First-principles data

scalar-relativistic PBE0 gives the isolated neutral Ar–Pb diatomic system (zero of energy at infinitely separated atoms, lowest electronic state obtained) (remark: not checked against measurements) an energy relative to the separated atoms at R = 0.3 Å of 8546.4 eV, an energy relative to the separated atoms at R = 0.35 Å of 5771.5 eV, an energy relative to the separated atoms at R = 0.4 Å of 4009.2 eV, an energy relative to the separated atoms at R = 0.45 Å of 2855.1 eV, an energy relative to the separated atoms at R = 0.5 Å of 2087.7 eV and an energy relative to the separated atoms at R = 0.6 Å of 1196.2 eV.

rev-vdW-DF2 gives COH adsorbate on Al₃Ta(110), Al-terminated a q_Bader(ads) of -1.62 e, an adsorbate-induced work function change, one adsorbate per 1.4 nm² of 0.12 eV and a highest harmonic wavenumber of the adsorbate of 3369 cm^-1.

transition-state theory on RPBE//r2SCAN+rVV10 gives the reaction SiH2(g) + NH2* → NH(SiH3)* (insertion in a surface bond) at a surface Ga atom on otherwise H-covered GaN(0001) (H on three top atoms in four, a neighbouring Ga bears H, 1.05 nm² cell) (remark: not checked against measurements; a higher saddle may lie on the way; the surface rearranged as it relaxed) a log10 k (s⁻¹) for barrier crossing from the adsorbed state, 700 °C of -1.0, a log10 k (s⁻¹) for barrier crossing from the adsorbed state, 900 °C of 1.6 and a log10 k (s⁻¹) for barrier crossing from the adsorbed state, 1100 °C of 3.5.

transition-state theory on HSE06-D3(BJ)//r2SCAN+rVV10 predicts that the reaction N-H* + Ge2H6 → N-GeH2(GeH3)* + H2 on a-Si₃N₄ with 4.3 NH₂/nm² and 4.3 NH/nm² (surface cell area 1.16 nm², p = 10 Pa) (remark: r2SCAN+rVV10 missed its lab check on sticking probabilities; its edge-sharing tetrahedra may be unusually reactive; one patch of a glass that a learned potential made; the slab has a lower form; with estimated vibrations) has a log10 of the rate constant from the adsorbed state in s⁻¹ at 250 °C of -4.7.

HSE06 hybrid DFT gives F on O's site in amorphous In-Ga-Zn oxide (In:Ga:Zn = 2:3:1) (at an O site originally bonded to Ga at 1.83 Å, In at 2.01 Å, In at 2.33 Å, Fermi level at the conduction band minimum, against ½F2 and ½O2) (remark: a learned potential made the glass; not checked against measurements; one site in one model) an E_f (q = +1) of -0.61 eV.

r2SCAN-D4//ωB97X-D3(BJ) predicts that the gas-phase dissociative electron attachment e⁻ + HfF2(NH2) → HfF(NH2)⁻ + F (remark: not checked against measurements) has a thermochemical threshold at 0 K of 6.55 eV.

HSE06 on r2SCAN geometries predicts that a Zn atom (bonded to 5 O; 2.47 Å from the defect) at interstitial H (charge -1; as a hydroxyl; nearest metals Zn at 2.5 Å, Ga at 2.5 Å, In at 2.7 Å, In at 2.8 Å and Ga at 3.0 Å) in amorphous 3:2:1 indium-gallium-zinc oxide (remark: such values missed their lab check; a learned potential made the glass; metals trap two of the electrons, and in HSE06 such forms are almost never as stable as charge +1) has a ⁶⁷Zn quadrupole coupling constant (C_Q) of -16.8 MHz.

HSE06 (partly with r2SCAN force constants) + T-matrix and Boltzmann transport gives a scandium-on-gallium substitution in monoclinic Ga₂O₃ (1 × 10²⁰ charge-neutral defects per cm³ on octahedral gallium sites, mean over crystal directions) (remark: the same calculation in r2SCAN missed its lab check) a 200 K lattice thermal conductivity of 26.3 W/(m·K), a 400 K lattice thermal conductivity of 11.4 W/(m·K) and a 600 K lattice thermal conductivity of 7.44 W/(m·K).

PBEsol + harmonic transition-state theory on rescaled r2SCAN geometries and vibrations gives migration of the phosphorus interstitial in Ir [#225] (in 1 bar PH₃ + 1 bar H₂, dilute limit assumed, compound phases excluded) (remark: not checked against measurements; the small cell strains the interstitial, raising its energy; the small cell strains the saddle, raising its energy) a log₁₀[Φ/(atoms m⁻¹ s⁻¹)] at 100 °C of -53.7, a log₁₀[Φ/(atoms m⁻¹ s⁻¹)] at 400 °C of -19.5 and a log₁₀[Φ/(atoms m⁻¹ s⁻¹)] at 800 °C of -3.6.

CCSD(T)//ωB97X-D3(BJ) predicts that the dissociation of gaseous Pt(OH)₂ into Pt(OH) and OH (remark: not checked against measurements; a ground state's spin is unsure) has a D_0 of 3.45 eV.

dielectric-dependent range-separated hybrid r2SCAN predicts that Ge on In's site beside a vacancy of Se in free-standing monolayer InSe (remark: the defect holds the carrier little better than the perfect sheet does; such values missed their lab check) has a (2+/+) level relative to the valence band maximum of 0.03 eV, a (2+/+) level's depth below the conduction band minimum of 3.15 eV and an ε(+2/+1) − E_vac of -6.92 eV.

LAK ΔSCF on r2SCAN geometries gives an O atom (neighbours Ga at 1.91 Å (which has 5 O), Ga at 1.92 Å (5 O), Zn at 2.02 Å (5 O); 2.94 Å from the defect) at an O vacancy (charge 0; the missing O was bonded to 2 Ga and 2 Zn; nearest metals Ga at 1.5 Å, Ga at 1.7 Å, Zn at 2.5 Å, Zn at 2.6 Å and Ga at 3.3 Å) in amorphous gallium zinc oxide with an atomic Ga:Zn ratio of 5:1 (remark: not checked against measurements; a learned potential made the glass) an O 1s core-level binding energy shift relative to the O average in the defect-free film of -0.52 eV.

HSE06 on r2SCAN geometries gives a Ga atom (neighbours O at 1.81, 1.83 and 1.92 Å; H at 1.58 Å; nearest metal Zn at 2.78 Å; 1.58 Å from the defect) at an O vacancy holding two H (charge +2; as one H on metal and a hydroxyl; the missing O was bonded to 1 In, 2 Ga and 1 Zn; nearest metals Ga at 1.7 Å, Ga at 2.2 Å, In at 2.4 Å, Zn at 2.5 Å and Zn at 3.6 Å) in amorphous 1:2:1 indium-gallium-zinc oxide (remark: such values missed their lab check; a learned potential made the glass) a ⁷¹Ga quadrupole coupling C_Q (eQV_zz/h) of 23.8 MHz and an asymmetry parameter of the nuclear quadrupole interaction of 0.49.

r2SCAN-D4//ωB97X-D3(BJ) predicts that the gas-phase dissociation CrCl4 → CrCl3 + Cl (remark: not checked against measurements) has a D_0 of 2.98 eV.

r2SCAN+rVV10 gives polar orthorhombic (Pca21) ZrO2 with Y on 12.5% of the cation sites and F on 6.25% of the anion sites (stress-free, one quasi-random Zr28Y4O60F4 cell) (remark: not checked against measurements) a one third of the trace of the optical dielectric tensor of 4.79.

PBEsol on rescaled r2SCAN geometries predicts that a free-standing 3.11 nm thick (111) film of NiSi₂ [#225] (atomic layers: 30, termination: Si on Ni (both surfaces), as-cut outer layer spacing: 0.78 Å) has a N(EF) of 0.289 states/(eV atom).

ωB97M(2)//PBE0-D3(BJ) predicts that the gas-phase reaction GaMe2(CF3) → GaMe2 + CF3 (remark: not checked against measurements) has an enthalpy of bond dissociation at 298 K of 324.5 kJ/mol.

ωB97M-V without VV10//ωB97X-D3(BJ) predicts that gaseous SnMe(NMe2)2 (name: bis(dimethylamido)(methyl)tin) has a net dipole moment of 0.41 D.

PBEsol ΔSCF on r2SCAN+rVV10 geometries predicts that a Cl atom (bonded to Si, and to Ru of the surface) of intact adsorbed SiH3Cl on 0.25 ML O(hcp)/Ru(0001)-(2×2) (adsorbate coverage of 0.99 per nm²) (remark: not checked against measurements; at best metastable, as a reacted form is lower) has a Cl 2p3/2 core-electron binding energy shift (ΔCEBE) relative to Cl bound to Si in an isolated SiH₃Cl molecule once the adsorbate-free substrate's work function is added of -1.07 eV.

PBEsol + Landauer transport predicts that interstitial B at the Σ5 (310)[001] symmetric tilt grain boundary in CsCl-type RuAl (3.55 solute atoms per nm²) (remark: the same calculation in r2SCAN missed its lab check on pure metals' clean boundaries; the solute changed the boundary's structure; may not be converged) has a ΔRA relative to the clean boundary of -0.35 fΩ m², a RA of 1.89 fΩ m², an average probability of electron reflection of 71.3 % and a G/A (Landauer) of 0.3770 ×10¹⁵ S/m².

r2SCAN meta-GGA predicts that a Ga atom (bonded to 5 O; 3.88 Å from the defect) at interstitial H (charge -1; as a hydroxyl; nearest metals Ga at 2.3 Å, In at 2.6 Å, Ga at 2.7 Å, In at 3.0 Å and Ga at 3.5 Å) in amorphous indium gallium oxide with an atomic In:Ga ratio of 2:1 (remark: such values missed their lab check; a learned potential made the glass; it may ionize in a larger cell; metals trap two of the electrons, and in HSE06 such forms are almost never as stable as charge +1; includes a lasting rearrangement of the glass) has a ⁷¹Ga quadrupole coupling C_Q (eQV_zz/h) of -24.2 MHz and an asymmetry parameter of the nuclear quadrupole interaction of 0.33.

LAK on r2SCAN geometries predicts that the metal with the most spin at an O vacancy (charge +1) in amorphous In-Ga-Zn oxide (In:Ga:Zn = 4:1:1) (remark: not checked against measurements; a learned potential made the glass; the isotropic part lacks core polarization; such forms are almost never the stable ones; most sites may ionize in a larger cell) has an isotropic ¹¹⁵In hyperfine coupling (mean over 9 sites where that is In) of 2669 MHz, a minimum isotropic ¹¹⁵In hyperfine coupling constant among 9 sites where that atom is In of 1304 MHz, an A_iso(¹¹⁵In) (max. of 9 sites where that metal is In) of 6452 MHz, a scatter (1σ) of the isotropic ¹¹⁵In hyperfine coupling (over 9 sites where that is In) of 1619 MHz, an isotropic ¹¹⁵In hyperfine coupling (mean over the 4 sites where it's bonded to 4 O) of 2692 MHz and an isotropic ¹¹⁵In hyperfine coupling (mean over the 4 sites where it's bonded to 5 O) of 1699 MHz.

rev-vdW-DF2 predicts that the reaction NbHCp2* → NbH(Cp)* + (Cp)* on Si-terminated NbSi2(10-12) (remark: this method missed its lab check; the barrier may be far too high, as the path may not begin at the reactant's lowest pose; the saddle is mainly another motion than the bond's breaking) has an activation barrier relative to the adsorbed reactant of 1.23 eV.

transition-state theory on r2SCAN+rVV10 gives an isolated Mo adatom on Ta(110) whose top layer contains In at a fraction of 1/4 (remark: not checked against measurements; the added element's arrangement is assumed; the prefactor is assumed, and may be tenfold off) an adatom-surface atom exchange rate per path at 25 °C of 0.0020 s⁻¹, an adatom-surface atom exchange rate per path at 100 °C of 2.7 s⁻¹, an adatom-surface atom exchange rate per path at 250 °C of 10000 s⁻¹ and an adatom-surface atom exchange rate per path at 400 °C of 990000 s⁻¹.